Calculated properties

At the LAK on r²SCAN geometries level, a Zn atom (bonded to 4 O; 3.70 Å from the defect) at an O vacancy (charge 0; the missing O was bonded to 1 Ga and 2 Zn; nearest metals Ga at 1.5 Å, Zn at 1.5 Å, Zn at 1.8 Å, Ga at 3.1 Å and Zn at 3.2 Å) in a-Ga-Zn-O (cation ratio Ga:Zn = 1:5) (remark: such values missed their lab check; a learned potential made the glass) shows a C_Q(⁶⁷Zn) of 32.0 MHz.